Computed values

[HSE06] monoclinic ZnMg3Ge2O8 (Cm) (remark: doubtful: it includes the strain energy of another functional's geometry): enthalpy of mixing ΔH_mix from the Cmc21 end members Mg2GeO4 and Zn2GeO4 = -0.354 meV per atom
[r2SCAN+D3(BJ)] MgZnGeO4 (Cmc21) (remark: doubtful: it includes the strain energy of another functional's geometry): enthalpy of mixing ΔH_mix from the Cmc21 end members Mg2GeO4 and Zn2GeO4 = 0.987 meV per atom